HSE06 run on orthorhombic La₂PdPtPAsO₂ (Pmm2) finished: theoretical band gap Eg = 0.00 eV
r2SCAN run on hexagonal Mn₄NiAuN₂ (P6̄m2) finished: theoretical band gap Eg = 0.00 eV
HSE06 run on Ti₂SnN, (112̄0) slab, thickness: approx. 8 Å, indexing: ordered cell finished: theoretical band gap Eg = 0.00 eV
r2SCAN+rVV10+SOC run on Sc4RhInGa2 (R-3m) finished: theoretical band gap Eg = 0.00 eV
HSE06 run on HfWTi2O8 (Cmmm) finished: theoretical band gap Eg = 0.00 eV
MS0 run on tetragonal CaRh₂GaSi (I4mm), (100) slab, d_slab = 8.2 Å finished: theoretical band gap Eg = 0.00 eV
RS-DDH run on triclinic Al₇P₄SbAs₂ (P1) finished: theoretical band gap Eg = 1.98 eV
HSE06 run on rhombohedral SrPd₂Al (R3̄m), (101̄0) slab, d_slab = 10.0 Å finished: theoretical band gap Eg = 0.00 eV
HSE06 run on fluorite-type nickel disilicide, (311) slab, d_slab = 9.8 Å finished: theoretical band gap Eg = 0.00 eV
r2SCAN run on LaRh2 (P63/mmc), (10-10) surface, 4.6 Å film finished: theoretical band gap Eg = 0.00 eV [expt.: bulk LaRh2 (Fd-3m): band gap = 0 eV (a metal, no gap)]
HSE06 run on MgSc₃Zn, (010) slab, ~10 Å thick ({001} of the parent tetragonal lattice) finished: theoretical band gap Eg = 0.00 eV
TM run on monoclinic Ag₂AlBS₄ (C2) finished: theoretical band gap Eg = 2.18 eV